First-principles data

DSH predicts that a neutral vacant Au site (Vac_Au) in orthorhombic Na₄AuCoO₅ (Cmcm, orthorhombic) (periodic cell with 44 atoms) has a total magnetization of the cell of 15 Bohr magnetons and a maximum local spin moment of 3.232 Bohr magnetons.
r²SCAN+D3(BJ) predicts that Ge on the Sb site (Ge_Sb) in triclinic La₃SbO₃ (P1̄, triclinic) (on 1 of 4 sublattice sites) (remark: doubtful) has a total magnetization of the cell of 0.333 Bohr magnetons and a maximum local spin moment of 0.116 Bohr magnetons.
r²SCAN+D3(BJ) gives Cl on the O site (Cl_O) (site 3 of 3) in monoclinic GeS₂O₈ (C2/m, monoclinic) (on 1 of 24 sublattice sites) a total magnetization of the cell of 1 Bohr magnetons and a maximum local spin moment of 0.250 Bohr magnetons.
B1WC gives a neutral K self-interstitial (Kᵢ) in monoclinic KAlS₂ (C2, monoclinic) (periodic cell with 32 atoms) (remark: doubtful) a total magnetization of the cell of 1 Bohr magnetons.
r²SCAN+D3(BJ)-ATM predicts that Sb on the Se site (Sb_Se) in tetragonal GaPSe₄ (P4̄2c, tetragonal) (on 1 of 32 sublattice sites) has a total magnetization of the cell of 1 Bohr magnetons and a maximum local spin moment of 0.185 Bohr magnetons.
LDA predicts that Ge on the Al site (Ge_Al) (next to 3 P and 1 Sb) in rhombohedral Al₅PAsSb₃ (R3m, rhombohedral) (on 1 of 20 sublattice sites) (remark: doubtful: the moment doesn't fit the electron count, so bands are partly filled on this k-mesh) has a total magnetization of the cell of 0.554 Bohr magnetons and a maximum local spin moment of 0.106 Bohr magnetons.
LDA gives As on the C site (As_C) in rhombohedral Y₂CBr₂ (R3̄m, rhombohedral) (on 1 of 7 sublattice sites) (remark: doubtful) a total magnetization of the cell of 0.000 Bohr magnetons and a maximum local spin moment of 0.000 Bohr magnetons.
r²SCAN predicts that Zn substituting for Ge in GeS2 (I-42d) (1 in 10) has a total magnetization of the cell of 2 Bohr magnetons and a maximum local spin moment of 0.241 Bohr magnetons.
PBEsol gives W on the Ti site (W_Ti) in ramsdellite TiO₂ (Pnma, orthorhombic) (on 1 of 8 sublattice sites) (remark: doubtful: the moment doesn't fit the electron count, so bands are partly filled on this k-mesh) a total magnetization of the cell of 1.589 Bohr magnetons and a maximum local spin moment of 0.351 Bohr magnetons.
PBEsol predicts that As on the Se site (As_Se) in orthorhombic Mg₂ZnSSe₂ (Cmc2₁, orthorhombic) (on 1 of 16 sublattice sites) has a total magnetization of the cell of 1 Bohr magnetons and a maximum local spin moment of 0.316 Bohr magnetons.
PBEsol gives a neutral vacant Sc site (Vac_Sc) (site 1 of 5) in monoclinic Y₃Sc₅N₈ (Pm, monoclinic) (periodic cell with 32 atoms) (remark: doubtful) a total magnetization of the cell of 0.965 Bohr magnetons.
r²SCAN predicts that In on the Hf site (In_Hf) in tetragonal SrHfO₃ (on 1 of 6 sublattice sites) has a total magnetization of the cell of 1 Bohr magnetons and a maximum local spin moment of 0.198 Bohr magnetons.
MS1 predicts that H on the O site (H_O) (site 1 of 3) in theta-Al₂O₃ (8.33% H substitution) has a total magnetization of the cell of 1 Bohr magnetons and a maximum local spin moment of 0.158 Bohr magnetons.
PBEsol predicts that Ir on the Mg site (Ir_Mg) in tetragonal MgC₂ (P4₂/mnm, tetragonal) (on 1 of 16 sublattice sites) has a total magnetization of the cell of 1 Bohr magnetons.
B1WC predicts that Mn on the Te site (Mn_Te) in trigonal InSiTe₃ (P3̄1m, trigonal) (on 1 of 18 sublattice sites) has a total magnetization of the cell of 3 Bohr magnetons and a maximum local spin moment of 4.080 Bohr magnetons.
PBEsol+D3(BJ) predicts that Sn on the Ga site (Sn_Ga) in orthorhombic CsGaH₄ (Pnma, orthorhombic) (12.5% Sn substitution) has a total magnetization of the cell of 1 Bohr magnetons and a maximum local spin moment of 0.134 Bohr magnetons.